DFT results

DFT-LDA gives a neutral Pd interstitial in YPd2Si (P63/mmc) (32-atom cell) an electronic density of states near the Fermi level (within about 0.4 eV) of 0.526 states/eV per atom.
r²SCAN predicts that a monoclinic CuGe₂As₃(010) slab (Cc) (slab thickness = 5.9 Å) (remark: doubtful) has an E_vac − EF of 5.0 eV.
DFT-LDA predicts that the (110) surface of Sc8C2N3 (C2/m) (16.6 Å film) has an E_vac − EF of 2.2 eV.
TM predicts that monoclinic NbSn₂S₄Se₂ (C2/m) has an electronic density of states near the Fermi level (within about 0.2 eV) of 0.251 states/eV per atom.
HSE predicts that Co_Pd in merenskyite (palladium ditelluride) (1 in every 9 substituted) has a ΔE_sub of 0.6 eV.
HISS gives V_O⁰ (site 2 of 3) in tetragonal BaLaTi₂O₆ (P4/mmm) (30-site supercell) an electronic density of states near the Fermi level (within about 0.4 eV) of 0.272 states/eV per atom.
GGA-PBEsol predicts that a rhombohedral ordered In₀.₆Ga₀.₄As₀.₄Sb₀.₆(112̄0) slab (R3m) (slab thickness = 4.4 Å) has a γ_surf of 0.4 J/m2.
TASK gives a monoclinic CsAg₃Se₂(100) slab (C2/m) (slab thickness = 22.8 Å) an electron affinity (EA) of 2.6 eV.
SOGGA predicts that V_Ti⁰ in tetragonal TiNb₂Ga₄ (I4/mmm) (supercell size: 28 atoms, reference: pure elements) (remark: doubtful: it includes the strain energy of another functional's geometry) has a defect formation enthalpy ΔHf of 2.6 eV.
GGA-PBEsol predicts that trigonal ordered Ba₀.₅Ca₀.₅AgAs (P3̄m1) has an elastic tensor component C33 of 63.95 GPa, an elastic tensor component C44 of 31.38 GPa and a ν (Hill average) of 0.253.
DFT-LDA predicts that Mn3SiGe (R-3m) (remark: doubtful: it includes the strain energy of another functional's geometry) has a mixing enthalpy with respect to R3̄m Mn₃Ge₂ and R3̄m Mn₃Si₂ of -4.931 meV per atom.
r²SCAN gives Si_As in hexagonal Ca₅As₃ (P6₃/mcm) (with 16.7% silicon) an electronic density of states near the Fermi level (within about 0.4 eV) of 0.226 states/eV per atom.